{"formula": "Pt5Cd", "sg": "C2/m", "xc": "HSE06", "theoretical band gap E_g [eV]": 0.00}
{"formula": "Zn2Cd2SeTe3", "sg": "Amm2", "xc": "HISS+SOC", "theoretical band gap E_g [eV]": 1.43}